| formula | space group | functional | remark | net moment [μB/atom] |
|---|---|---|---|---|
| MnV2N3 | Cmcm | r2SCAN | - | 0.00 |
| RhPt2 | P-3m1 | optB86b-vdW | - | 0.00 |
| MgGaAsTe | Pca21 | r2SCAN+rVV10 | - | 0.00 |
| iron monoaluminide (FeAl) | P4/mmm | r2SCAN | - | 0.00 |
| V3P2S | P63/mmc | r2SCAN | - | 0.00 |
| TiVC2 | P4/mmm | r2SCAN | - | 0.00 |
| BeTa4Se4S4 | F-43m | r2SCAN+rVV10 | - | 0.00 |
| Cs2NaSb | R3m | r2SCAN+rVV10 | - | 0.00 |
| In3GaN4 | Cm | HSE06 | - | 0.00 |
| Ni3Be2Si4 | Imm2 | r2SCAN | - | 0.00 |
| CaYAs2 | R-3m | r2SCAN | - | 0.00 |
| CaTm5MgS8 | Immm | PBEsol | 4f moments left out | 0.00 |